Calculated properties

According to r²SCAN, Mn2ScZrS6 [R3] has a mean Bader basin volume (Mn) of 10.8 Å³, a mean Bader basin volume (Sc) of 10.2 Å³, a mean Bader basin volume (Zr) of 12.6 Å³ and a mean Bader basin volume (S) of 26.2 Å³.
According to r²SCAN, tetragonal Y₃RhPd₂ [No. 123] has a mean Bader basin volume (Y) of 15.2 Å³, a mean Bader basin volume (Rh) of 26.5 Å³ and a mean Bader basin volume (Pd) of 26.7 Å³.
According to r²SCAN, hexagonal Sc₃RuGa₃Sn₂ [No. 189] has a mean Bader basin volume (Sc) of 12.3 Å³, a mean Bader basin volume (Ru) of 22.4 Å³, a mean Bader basin volume (Ga) of 18.0 Å³ and a mean Bader basin volume (Sn) of 31.6 Å³.
At the r²SCAN level, triclinic FrNbO₃ [No. 2] shows a mean Bader basin volume (Fr) of 40.5 Å³, a mean Bader basin volume (Nb) of 9.6 Å³ and a mean Bader basin volume (O) of 16.4 Å³.
At the r2SCAN+rVV10 level, monoclinic C₁₂H₁₉Cl₃O₂ [No. 4] shows a mean Bader basin volume (C) of 7.6 Å³, a mean Bader basin volume (H) of 6.8 Å³, a mean Bader basin volume (O) of 15.0 Å³ and a mean Bader basin volume (Cl) of 28.8 Å³.
According to r²SCAN, tetragonal Ti₆NiCu [No. 139] has a mean Bader basin volume (Ti) of 14.6 Å³, a mean Bader basin volume (Ni) of 18.2 Å³ and a mean Bader basin volume (Cu) of 17.4 Å³.
According to r2SCAN+rVV10, trigonal RbBaAsI₆ [No. 149] has a mean Bader basin volume (Rb) of 30.9 Å³, a mean Bader basin volume (Ba) of 30.0 Å³, a mean Bader basin volume (As) of 18.5 Å³ and a mean Bader basin volume (I) of 55.0 Å³.
At the r2SCAN+rVV10 level, orthorhombic Rb₂SrI₃Br [No. 71] shows a mean Bader basin volume (Rb) of 33.9 Å³, a mean Bader basin volume (Sr) of 18.7 Å³, a mean Bader basin volume (I) of 62.4 Å³ and a mean Bader basin volume (Br) of 45.5 Å³.
At the r²SCAN level, Y2AuS [Cmcm] shows a mean Bader basin volume (Y) of 15.8 Å³, a mean Bader basin volume (Au) of 31.4 Å³ and a mean Bader basin volume (S) of 28.3 Å³.
According to r2SCAN+rVV10, orthorhombic Ni₂CuBi₄ [No. 63] has a mean Bader basin volume (Ni) of 12.7 Å³, a mean Bader basin volume (Cu) of 15.7 Å³ and a mean Bader basin volume (Bi) of 29.5 Å³.
At the r²SCAN level, AcRhSnO6 [P-31c] shows a mean Bader basin volume (Rh) of 10.2 Å³, a mean Bader basin volume (Ac) of 22.8 Å³, a mean Bader basin volume (Sn) of 10.1 Å³ and a mean Bader basin volume (O) of 14.7 Å³.
According to r2SCAN+U, Sr2FeHfO6 [C2/m] has a mean Bader basin volume (Sr) of 15.9 Å³, a mean Bader basin volume (Fe) of 6.8 Å³, a mean Bader basin volume (Hf) of 9.6 Å³ and a mean Bader basin volume (O) of 12.9 Å³.
According to r²SCAN, Mg2Pd8Ag [C2/m] has a mean Bader basin volume (Mg) of 5.4 Å³, a mean Bader basin volume (Pd) of 17.8 Å³ and a mean Bader basin volume (Ag) of 15.2 Å³.
At the r2SCAN+rVV10 level, B2O3 [C2/m] shows a mean Bader basin volume (B) of 1.4 Å³ and a mean Bader basin volume (O) of 14.6 Å³.
According to r²SCAN, SrCu4P3 [P4/mmm] has a mean Bader basin volume (Sr) of 16.2 Å³, a mean Bader basin volume (Cu) of 12.6 Å³ and a mean Bader basin volume (P) of 18.7 Å³.
According to r²SCAN, monoclinic MnCo₂ [No. 12] has a mean Bader basin volume (Mn) of 11.4 Å³ and a mean Bader basin volume (Co) of 12.1 Å³.